Simulation summary

formula, space group, case, functional, result
Hf₂Mo₃Si₄ (100) surface, P2₁/c, 12.5 Å thin film, DFT-PBEsol, density of states within about 0.2 eV of the Fermi level 0.621 states/eV per atom
Fe₁₀Si, -, "thin (100)-oriented layer, thickness ~10 Å, Ni replacing the outermost Fe atoms", optPBE-vdW, density of states within about 0.2 eV of the Fermi level 1.042 states/eV per atom; spin polarisation near the Fermi level -26.04 %; largest spin moment on one atom 2.718 μB